## TiZr6Bi (space group R-3)
HSEsol results
density of states within about 0.4 eV of the Fermi level: 1.092 states/eV per atom